DFT results

When an O atom (bonded to 2 In and 2 Zn; 3.38 Å from the defect) at an O vacancy (charge 0; the missing O was bonded to 2 In and 1 Zn; nearest metals In at 1.8 Å, Zn at 2.1 Å, In at 2.5 Å, Ga at 3.1 Å and Ga at 3.6 Å) in low-density amorphous InGaZnO$_4$ (5.24 g/cm³) is calculated with LAK on r2SCAN geometries (remark: such values missed their lab check; a learned potential made the glass; the sign means little, as η is near 1), the quadrupole coupling C_Q of ¹⁷O is 2.03 MHz.